{"compound": "fully NH-covered TiN(111), with NH on the N sites that continue the bulk lattice", "system": "Ti atom (in I3Ti; bonded to 3 I, and to 3 N of the surface) of the adsorbed product of the step N-H* + TiI4 → N-TiI3* + HI, 1.08 nm⁻² coverage", "method": "r2SCAN ΔSCF on r2SCAN+rVV10 geometries", "remark": "its lab check passed, but had no case like this; an idealized termination; its calibration, in a metal, may not carry over; the product may have lower forms; less sure for a transition metal in a compound", "BE(Ti 2p3/2) relative to the Fermi edge with single-line experimental calibration [eV]": 455.48}
{"compound": "pristine anatase TiO2(101)", "system": "surface Ti atom (bonded to 5 O, and to O of the adsorbate; 0.8 Å below the adsorbate-free surface's top heavy atom; one of 2 alike) beside intact adsorbed RuO4, 0.86 nm⁻² coverage", "method": "r2SCAN ΔSCF on r2SCAN+rVV10 geometries", "remark": "its lab check passed, but had no case like this; its calibration, in a metal, may not carry over; less sure for a transition metal in a compound", "BE(Ti 2p3/2) relative to E_vac of the surface prior to adsorption (single-line experimental calibration) [eV]": 463.29}
{"compound": "pristine (001) facet of C54-type TiSi2", "system": "surface Ti atom (bonded to 6 Si, and to N, O and C of the adsorbate; level with the adsorbate-free surface's top heavy atom) beside reacted Co(CO)3(NO) (split into C3CoO3 (on Si and Ti), N (on Si and Ti) and O (on Si and Ti)), 0.64 nm⁻² coverage", "method": "PBEsol ΔSCF on r2SCAN+rVV10 geometries", "remark": "its lab check passed, but had no case like this; the thin slab distorts; the surface is metastable, as it has a lower form; its calibration, in a metal, may not carry over; other products may be lower", "BE(Ti 2p3/2) relative to the Fermi edge with single-line experimental calibration [eV]": 454.04}